Calculated properties

1. HfO<sub>2</sub>:Si (Pca2₁, Si on 3.12% of cation sites), at zero stress, single quasirandom Hf<sub>31</sub>SiO<sub>64</sub> supercell without domain walls, tensor axes: 1 long axis, 3 along P (P = 0 in fluorite): hybrid DFT (HSE06) (remark: not checked against measurements) piezoelectric constant d33 -2.1 pm/V, piezoelectric constant d31 -6.5 pm/V, piezoelectric constant d32 -1.1 pm/V, piezoelectric constant d15 -7.8 pm/V, piezoelectric constant d24 7.9 pm/V, piezoelectric constant d33,f of a clamped film (along c) -3.79 pm/V
2. pristine Ru(0001), Zn atom (bonded to 3 Ru of the surface) of the adsorbed product of the step ZnEt* → Zn* + Et* (earlier: ZnEt2 dissociates at its bond to Et), surface concentration Γ = 0.99 nm⁻²: PBEsol ΔSCF on r2SCAN+rVV10 geometries (remark: not checked against measurements; the product may have lower forms) core-level Zn 2p3/2 binding-energy shift (relative to Zn bonded to 2 C in gaseous ZnEt2, after adding the adsorbate-free surface's work function) -1.97 eV
3. first transition state in the aqueous cleavage of the Si-Si bond of Si(OH)2-Si on an edge of a ten-atom cage cut from silicon and capped with H, as on a (100) face (a cluster model of silicon) by HF2⁻, 3 further explicit waters, etchant at 1 mol/L, associative path; at this point: Si-F forms and H transfer: B3LYP-D4/C-PCM Si-Si distance (bond to the leaving group) 2.396 Å, magnitude of the imaginary frequency 178 cm-1, Si-F distance (forming bond) 2.203 Å, angle between the forming bond and the bond to the leaving group 173 degrees
4. bond scission of adsorbed Al(CH<sub>3</sub>)Cl that gives AlCl* and CH<sub>3</sub>* on the Al-terminated (100) surface of RuAl: r2SCAN+rVV10//rev-vdW-DF2 (remark: this method puts whole depositions too far uphill) reaction energy (each species adsorbed separately) 0.73 eV
5. CH<sub>3</sub> adlayer on the Si-terminated WSi<sub>2</sub>(112) surface (tetragonal phase), 1.24 nm² of surface per periodic cell: RPBE//rev-vdW-DF2 (remark: not checked against measurements; the surface itself rearranges) mean adsorption energy per adsorbate (negative if bound) (6.4 per nm²) -2.00 eV, mean adsorption energy per adsorbate (negative if bound) (8.0 per nm²) -1.74 eV, mean adsorption energy per adsorbate (negative if bound) (9.6 per nm²) -1.49 eV
6. hafnium dioxide (HfO<sub>2</sub>) (space group Pca2<sub>1</sub>), substitutional nitrogen on the oxygen site (N<sub>O</sub>), charge 0, spin 1/2, on the O site with 3 Hf at a mean 2.10 Å, about C1 symmetry, nucleus: N with 3 Hf at 2.10 to 2.18 Å, part of the defect and with the most spin: hybrid DFT (HSE06) (remark: the electron may be partly the host's own) principal ¹⁴N hyperfine value (smallest in size) -17.9 MHz, principal ¹⁴N hyperfine value (middle in size) -18.5 MHz, principal ¹⁴N hyperfine value (largest in size) 92.8 MHz, core-polarization part of the isotropic ¹⁴N hyperfine coupling -37.4 MHz
7. CHNH<sub>2</sub>* → NH<sub>2</sub>* + CH* on Al/Sc-terminated Al<sub>3</sub>Sc(111): harmonic transition-state theory on rev-vdW-DF2 (remark: this method missed its lab check on barriers) log10 of the forward rate constant in s⁻¹ (200 °C) 3.0, log10 of the forward rate constant in s⁻¹ (300 °C) 5.0, log10 of the forward rate constant in s⁻¹ (400 °C) 6.3, log10 of the backward rate constant in s⁻¹ (300 °C, per site at unit coverages) 0.4
8. aluminium nitride (AlN), substitutional cobalt on the aluminum site (Co<sub>Al</sub>), lowest-energy structure taken separately for each charge: DFT (r2SCAN) (remark: not checked against measurements) relaxation volume (charge 0) 1.8 Å³, slope of the formation energy with tensile biaxial strain in the (001) plane (charge 0) -36 meV/%, slope of the formation energy with tensile strain under uniaxial stress along [100] (charge 0, minimum over orientations) -16 meV/%, slope of the formation energy with tensile strain under uniaxial stress along [100] (charge 0, maximum over orientations) -5 meV/%